Calculated properties

r2SCAN predicts that Al2MnGeO6 (R3, rhombohedral) has a second-order elastic constant C44 of 96.06 GPa, a largest atomic spin magnetic moment of 4.256 μB, an isotropic Poisson ratio (VRH) of 0.283, a longitudinal acoustic velocity (polycrystalline average) of 8.678 km s⁻¹, a vt (polycrystal) of 4.771 km s⁻¹ and a θD from the mean sound velocity of 752.0 K.

PBEsol predicts that In5PSb4 (R3m, rhombohedral) has an electronic density of states near the Fermi level (within about 0.2 eV) of 0.047 states/eV per atom.

r2SCAN+rVV10 predicts that C4H15B11Br6Pb (P-1) has a me* of 0.98 mₑ.

LDA gives Fe3Ta2Zr (P4/mmm, tetragonal) (magnetic moments reversed on every other (100) plane) a magnetization M of 0.0 Bohr magnetons per atom.

r2SCAN predicts that HfCr4Zn3 (P4/mmm) (on the lattice of HfCr4Al3) has an electronic density of states near the Fermi level (within about 0.2 eV) of 0.526 states/eV per atom, a spin polarization near EF of -37.48 %, a Voigt–Reuss–Hill shear modulus of 68.32 GPa, an E_Hill of 171.7 GPa, a second-order elastic constant C11 of 179.4 GPa and a second-order elastic constant C12 of 83.78 GPa.

WC gives AlIrCo (F-43m, cubic) (up-up-down spin configuration) an electronic density of states near the Fermi level (within about 0.4 eV) of 1.072 states/eV per atom, a spin polarization near EF of -12.76 %, a largest atomic spin magnetic moment of 1.687 μB and a ΔE with respect to the parallel-spin start of 127.6 meV per Co atom.

WC predicts that AlZnMg2 (P63/mmc, hexagonal) (remark: doubtful) has an electronic density of states near the Fermi level (within about 0.2 eV) of 0.327 states/eV per atom.

SevenNet-0 (machine-learned potential) gives BC2V6 (R-3, rhombohedral) (+0.5% biaxial strain parallel to (0001)) an E(ε) − E(0) of 0.380 meV/atom and an average in-plane stress (σxx + σyy)/2 (tensile > 0) of 1.081 GPa.